First-principles data

| Compound | Symmetry | System | Functional | Remark | Result |
|---|---|---|---|---|---|
| Ti$_{5}$C$_{4}$N | R$\bar{3}$m, No. 166 | - | DFT (r2SCAN) | - | formation enthalpy -1.19 eV/atom |
| wurtzite zinc monoselenide (21$\bar{3}$0) surface | - | ZnSe-terminated, with ZnSe beneath | DFT (r2SCAN) | - | calculated band gap energy at the crystal face 1.92 eV |
| Ca2Ti3O8 | C2/m | (100) surface, ending in Ca over 4 O | DFT (r2SCAN) | - | mean in-plane tensile surface stress -1.1 N/m |
| rhombohedral germanium(II) telluride | - | Sb-for-Ge substitution (SbGe) | r2SCAN+rVV10 with HSE06 band edges | further charges may be stable | (0/+) level relative to the valence band maximum 0.72 eV; (0/+) level's depth below the conduction band minimum 0.00 eV |
| Hg$_{2}$GeSiAs$_{4}$ | I$\bar{4}$, No. 82 | Si monovacancy (VSi), at the defect's most favorable μ limit | r2SCAN+rVV10 with HSE06 band edges | - | defect formation energy E^f for a mid-gap Fermi level 1.04 eV |
| monoclinic zirconium(IV) oxide | P2$_{1}$/c, No. 14 | Ca-Ge pair (CaZr–GeZr) | PBE0 | the host may rearrange around Ca_Zr–Ge_Zr(0) | (2-/0) level relative to the valence band maximum 1.89 eV |
| pyrite-type magnesium ditelluride (110) surface | - | Te-terminated, with Mg$_{2}$Te$_{2}$ beneath, from the bulk band edges | hybrid DFT (HSE06) | - | electron affinity χ 3.73 eV |
| strontium cyanate | R3c, No. 161 | N-on-O antisite (NO), site multiplicity 18, Wyckoff letter b, coordinates 0.14, 0.43, 0.81 | r2SCAN with HSE06 band edges | - | no-phonon line energy for electron trapping by the defect in charge state 0 2.95 eV; E$_{rel}$ (e⁻ capture at q = 0) 1.19 eV; mean phonon energy ħω for electron capture at q = 0 94 meV; classical NMP barrier (e⁻ capture, initial charge state 0) 0.65 eV; free-to-bound emission peak (radiative electron capture, initial q = 0) 1.76 eV; 300 K emission peak width (FWHM) for capture of a CBM electron by the 0 charge state 0.81 eV |
| In$_{2}$MoO$_{6}$ | P4$_{2}$/mnm, No. 136 | Mo self-interstitial (Mo$_{\mathrm{i}}$), at the defect's most favorable μ limit | r2SCAN with HSE06 band edges | further charges may be stable | formation energy at the VBM for charge state +6 -12.19 eV; formation energy at the VBM for charge state +5 -10.60 eV |
| BaHf(PO4)2 | C2/m | (001) surface, ending in half a plane of Ba over O, from the bulk band edges | DFT (r2SCAN) | - | electron affinity χ -0.96 eV |
| CdZn3O4 | Pmn21 | (010) surface, ending in Zn2O2 over O, from the bulk band edges | hybrid DFT (HSE06) | - | electron affinity χ 5.12 eV |
| PuI$_{2}$ | P6$_{3}$mc, No. 186 | - | r2SCAN+rVV10 | - | absolute local spin moment on Pu including SOC 5.23 Bohr magnetons; total spin magnetic moment with spin-orbit coupling 5.86 μB per formula unit |